SnHgSe in R3m; DFT (PBEsol); electron effective mass 0.37 m_e
Co in Fm-3m; MGGAC; magnetic moment 1.8 μB/atom [experimental value: saturation moment per atom = 1.7 μB (close-packed cubic)]
Al5In2As4Sb3 in R3m; SCAN; theoretical band gap 0.0 eV
SnTiZrS6 in R3, (0001) in-plane biaxial strain of +2%; HSE06+D3; lattice constant a 6.322 Å; lattice constant c 17.82 Å; density 3.635 g/cm³; mean distance to the nearest neighbour 2.478 Å; shortest distance from Ti to its first shell of neighbours 2.451 Å; longest distance from Ti to its first shell of neighbours 2.452 Å